{"compound": "cluster of 2 Pt atoms on Ir(111)", "system": "unreacted with the surface", "method": "GGA-PBEsol", "remark": "the same calculation in r2SCAN+rVV10 missed its lab check", "energy of the heaped or upright form less the flat-lying form [eV]": 2.54}
{"compound": "a 3-atom Cu cluster on Si(100)-(2×1), with one NH2 and one H on each dimer, and every NH2 on the same side of the row", "system": "unreacted with the surface", "method": "r2SCAN+rVV10", "remark": "this method missed its lab check; may include a change of the surface itself; an atom lies within the surface; rests on an intact structure that is metastable against reacting with the surface; the flat form may be barely stable, or a saddle", "energy of the heaped or upright form less the flat-lying form [eV]": 0.16}
{"compound": "3-atom ruthenium nucleus on the surface of monolayer MoS2", "system": "unreacted with the surface", "method": "rev-vdW-DF2", "remark": "the same calculation in r2SCAN+rVV10 missed its lab check", "energy of the heaped or upright form less the flat-lying form [eV]": 0.68}
{"compound": "Pt_3/ZrN(100) (clean surface)", "system": "unreacted with the surface", "method": "r2SCAN+rVV10", "remark": "this method missed its lab check; the program warned about an electronic state", "energy of the heaped or upright form less the flat-lying form [eV]": 0.44}
{"compound": "a 5-atom Sb cluster on Ru(0001)", "system": "unreacted with the surface", "method": "r2SCAN+rVV10", "remark": "this method missed its lab check; the program warned about an electronic state", "energy of the heaped or upright form less the flat-lying form [eV]": 3.23}
{"compound": "Ni_6 on clean β-Mo2N(001)", "system": "unreacted with the surface", "method": "r2SCAN+rVV10", "remark": "this method missed its lab check; the slab's magnetism may be an artefact", "energy of the heaped or upright form less the flat-lying form [eV]": 0.83}
{"compound": "a 5-atom Au cluster on bare tetragonal W2N(001), of the β-Mo2N type", "system": "unreacted with the surface", "method": "GGA-PBEsol", "remark": "the same calculation in r2SCAN+rVV10 missed its lab check; the surface is metastable, as it has a lower form", "energy of the heaped or upright form less the flat-lying form [eV]": 2.23}
{"compound": "Mo_3 on the (101) surface of α-cristobalite SiO2 bearing 4.9 F atoms per nm²", "system": "unreacted with the surface", "method": "GGA-PBEsol", "remark": "the same calculation in r2SCAN+rVV10 missed its lab check; rests on an intact structure that is metastable against reacting with the surface; the program warned about an electronic state; the flat form isn't level", "energy of the heaped or upright form less the flat-lying form [eV]": 0.99}
{"compound": "Ta_4 on TiN(111):O, with O in all sites of the next N layer", "system": "unreacted with the surface", "method": "GGA-PBEsol", "remark": "the same calculation in r2SCAN+rVV10 missed its lab check; a much lower form may have been missed; a larger cell may hold a lower, longer shape; rests on an intact structure that is metastable against reacting with the surface; an idealized termination; the flat form isn't level", "energy of the heaped or upright form less the flat-lying form [eV]": -0.68}
{"compound": "Cu_4 cluster on the clean α-Al2O3(0001) surface", "system": "unreacted with the surface", "method": "r2SCAN+rVV10", "remark": "this method missed its lab check; the flat form isn't level", "energy of the heaped or upright form less the flat-lying form [eV]": 0.51}
{"compound": "Rh_3/TaC(100) (clean surface)", "system": "unreacted with the surface", "method": "RPBE", "remark": "the same calculation in r2SCAN+rVV10 missed its lab check", "energy of the heaped or upright form less the flat-lying form [eV]": 1.58}
{"compound": "a 2-atom Pt cluster on monolayer WSe2", "system": "unreacted with the surface", "method": "HSE06+D3(BJ)//r2SCAN+rVV10", "remark": "the same calculation in r2SCAN+rVV10 missed its lab check; the flat form isn't level", "energy of the heaped or upright form less the flat-lying form [eV]": 0.61}
{"compound": "Rh_4/RuO2(110) (clean surface)", "system": "unreacted with the surface", "method": "GGA-PBEsol", "remark": "the same calculation in r2SCAN+rVV10 missed its lab check; the slab's magnetism may be an artefact; its magnetic state differs between methods", "energy of the heaped or upright form less the flat-lying form [eV]": 0.81}
{"compound": "Pt_5 on clean β-Si3N4(0001)", "system": "unreacted with the surface", "method": "rev-vdW-DF2", "remark": "the same calculation in r2SCAN+rVV10 missed its lab check; the surface is metastable, as it has a lower form", "energy of the heaped or upright form less the flat-lying form [eV]": 0.91}
{"compound": "a 2-atom Cu cluster on Ge(100)-(2×1), with one H on each dimer atom", "system": "unreacted with the surface", "method": "HSE06+D3(BJ)//r2SCAN+rVV10", "remark": "the same calculation in r2SCAN+rVV10 missed its lab check; rests on an intact structure that is metastable against reacting with the surface", "energy of the heaped or upright form less the flat-lying form [eV]": 0.47}
{"compound": "a 2-atom W cluster on monolayer MoSe2", "system": "unreacted with the surface", "method": "rev-vdW-DF2", "remark": "the same calculation in r2SCAN+rVV10 missed its lab check; rests on an intact structure that is metastable against reacting with the surface", "energy of the heaped or upright form less the flat-lying form [eV]": 0.16}